{"compound": "ordered Sc0.5In0.5N", "space_group": "R-3m, No. 166", "method": "GW (G0W0@PBE)", "calculated Eg [eV]": 3.1}
{"compound": "InAl5P6", "space_group": "Pmm2", "method": "r2SCAN", "calculated Eg [eV]": 1.7}